Computed values

With r2SCAN0, we obtain for CdAl4As4S [R3m] (+1.5% biaxial strain in the (0001) plane) a calculated smallest direct gap of 3.299 eV.
With HISS, we obtain for monoclinic CuAgB2S2Se2 [C2] ((010) biaxial strain, ε = +0.8%) a calculated smallest direct gap of 3.210 eV.